Simulation summary

crystal	space group	case	theory	substitutional energy [eV]
Rh₄ZnGe₂ (rhodium zinc germanide)	P4/mmm	Li-for-Zn substitution, 1 in 4	hybrid DFT (HSE06)	-0.27